Simulation summary

| Compound | Space group | Theory | Result |
|---|---|---|---|
| Y$_{2}$Hf$_{3}$Zn$_{2}$ | R3m | DFT-r2SCAN | average Y Bader charge 1.43 e; average Hf Bader charge -0.08 e; average Zn Bader charge -1.31 e |
| CdVF$_{6}$ | P-1 | DFT-HSE06 | computed smallest valence-to-conduction band separation at the same k-point 3.31 eV |
| Ba$_{2}$IrAuN | P4/mmm | r2SCAN+rVV10 | mean atomic volume 24.6 Å³ per atom |
| YAuS$_{2}$ | Pnma | DFT-r2SCAN | modulus of elasticity in shear 15.4 GPa; Young's modulus E 42.2 GPa; Poisson's ratio 0.37; D$_{calc}$ 6.05 g cm⁻³; hydrostatic bulk modulus 52.1 GPa; A$_{U}$ 2.0 |